ωB97M-V/SMD//B3LYP-D4 with no outer waters run on aqueous species MoOCl(OH)3(H2O)⁻, distorted octahedral, doublet finished: spin population at the Mo center = 0.98
LAK on r2SCAN geometries run on In-Ga-Zn oxide (amorphous, 3:1:1 metal atomic ratio), In atom (bonded to 5 O at 2.07 to 2.51 Å), defect-free, quenched sample 3 (remark: such values missed their lab check, which had only other elements; a learned potential made the glass) finished: ¹¹⁵In NMR quadrupolar coupling parameter C_Q = 218 MHz